DFT results

1. LaEuPo2 in P4/mmm: HSE06 hybrid DFT volume 37 Å³/atom